[DFT (LDA)] monoclinic Ge2LiNa (space group C2/c, #15): calculated band-gap energy = 0.17 eV
[DFT (PBE)] trigonal C2Na2Pd (space group P-3m1, #164), +2% biaxial strain in the (0001) plane: m_e* = 0.23 m_0
[RPBE] Hf2NP (space group R-3m): V/N = 15.0 Å³ per atom
[DFT (PBEsol)] orthorhombic GeN2Sn (space group Ima2, #46), +1.5% biaxial strain in the (001) plane: m_e* = 0.26 m_0
[revPBE] cubic AgAl2Pd (space group Fm-3m, #225): V/N = 15.8 Å³ per atom
[DFT (PBEsol)] rhombohedral CaCrO6Y2 (space group R-3, #148), at 4 GPa: magnetic moment = 0.20 Bohr magnetons per atom
[DFT (PBE)] trigonal magnesium sulfide (space group P3m1, #156), -1% biaxial strain in the (0001) plane: out-of-plane strain ε_⊥ for the (0001) orientation = 0.789 %
[PET-OMat-S (machine-learned potential)] orthorhombic Mo5W3 (space group Cmm2, #35), +2.4% uniaxial strain along [100]: energy difference ΔE with respect to the unstrained lattice = 10.14 meV/atom, σ (uniaxial, tension positive) = 8.388 GPa
[PET-OMat-S (machine-learned potential)] cubic La2O7V2 (space group Fd-3m, #227): polycrystalline shear modulus in the Voigt-Reuss-Hill approximation = 66.50 GPa, VRH Young's modulus = 176.3 GPa, elastic stiffness c11 = 260.9 GPa, elastic stiffness c12 = 121.9 GPa, elastic stiffness c44 = 64.60 GPa, VRH Poisson's ratio = 0.325
[HSE06@PBE] orthorhombic Bi2Na2S3Se (space group Imm2, #44): calculated direct band gap = 1.243 eV
[DFT (PBEsol)] hexagonal N2NbTa (space group P-6m2, #187): V/N = 10.7 Å³ per atom
[GW (G₀W₀@PBEsol)] tetragonal STO (space group P4mm, #99): calculated band-gap energy = 3.46 eV [measured: SrTiO3 (perovskite): band gap = 3.2 eV (n-type anode, band-gap light photon energy)]
[DFT (LDA)] cubic yttria (space group Ia-3, #206) (remark: doubtful: it includes the strain energy of another functional's geometry): ΔH_f = -3.93 eV/atom [measured: formation enthalpy = -455.4 kcal/mol (cubic, 298 K)]
[DFT (PBE)] orthorhombic CaO6PbTi2 (space group Pmm2, #25), at 2.5 GPa: V/N = 13.0 Å³ per atom
[DFT (PBEsol)] CdZn2SSe2 (space group Cm), +0.5% uniaxial strain along [100]: V/N = 23.5 Å³ per atom
[DFT (PBEsol)] CaBi2 (space group Cmcm): ΔH_f = -0.59 eV/atom